Calculated properties

Formula	Case	Theory	Shortest bond length Sn-F [Å]	Longest bond length Sn-F [Å]	Shortest bond length Sn-O (to the surface) [Å]	Longest bond length Sn-O (to the surface) [Å]	Height above the adsorbate-free surface's top heavy atom [Å]
α-cristobalite SiO2(101) with 4.9 single silanols per nm²	Sn atom (bonded to 4 F, and to 2 O of the surface) of intact adsorbed SnF4, coverage 0.61 per nm²	r²SCAN+rVV10	1.91	1.94	2.24	2.29	1.3